Simulation summary

Crystal	Symmetry	System	Functional	Remark	Specific surface energy [J m-2]
(001)-oriented AgCu2NbTe4 surface	P-42m, No. 111	-	r2SCAN	-	0.35
(121)-oriented MgPd4 surface	I4/m, No. 87	-	r2SCAN	-	1.42
(001)-oriented K16Hg5Te8 surface	P4/mmm, No. 123	-	r²SCAN+rVV10	-	0.36
H2SiCO	P4/m	(110) surface	r²SCAN+rVV10	-	0.13
(01-12)-oriented delafossite CuTaN2 surface	R-3m, No. 166	-	r2SCAN	-	0.89
(0001)-oriented KB4CN3 surface	P6_3/mmc, No. 194	-	r2SCAN	may be polar	0.57
HoPd2Ge	Pnma	(100) surface	r2SCAN	-	1.47
(211)-oriented MgZrNi4 surface	F-43m, No. 216	no spin	r2SCAN	-	2.17
(11-22)-oriented Ag2HfO3 surface	P6_3/mcm, No. 193	-	r2SCAN	-	0.81
AgTiTaO5	P-1	(101) surface	r2SCAN	-	0.65
(10-10)-oriented wurtzite BeO surface	P6_3mc, No. 186	-	r²SCAN+U	-	1.57
(102)-oriented Zn2(NH2)F3 surface	Pmmn, No. 59	-	r2SCAN	-	0.29
(001)-oriented ZnTiGeO5 surface	Cc, No. 9	-	r2SCAN	-	1.19
(110)-oriented GaSnSbO6 surface	P4_2nm, No. 102	-	r2SCAN	-	1.29
(114)-oriented HfTiGa4 surface	I-4m2, No. 119	-	r2SCAN	-	1.41
(111)-oriented ThPd3Au4 surface	P4mm, No. 99	-	r2SCAN	-	1.15